{"compound": "cristobalite-like GeSe2", "space_group": "I-42d", "system": "Y incorporated on the Ge sublattice (Y_Ge)", "method": "r²SCAN+rVV10 with HSE06 band edges", "remark": "a further charge may be stable; this method missed its lab check", "highest stable charge [e]": 1, "lowest stable charge [e]": -1}
{"compound": "α-CaF2", "system": "Sc incorporated on the Ca sublattice (Sc_Ca)", "method": "HSE06", "remark": "this method missed its lab check", "highest stable charge [e]": 1}
{"compound": "tausonite (SrTiO3)", "system": "In incorporated on the Sr sublattice (In_Sr)", "method": "HSE06", "remark": "this method missed its lab check", "highest stable charge [e]": 1, "lowest stable charge [e]": -1}
{"compound": "InAl7N8", "space_group": "Cm", "system": "Cd incorporated on the Al sublattice (Cd_Al), ordered compound, not a random alloy, Wyckoff site 2a, 4 × N at d_avg = 1.91 Å", "method": "DD-RSH-CAM", "remark": "a lower state may be missing; a further charge may be stable; this method missed its lab check", "highest stable charge [e]": 1, "lowest stable charge [e]": -1}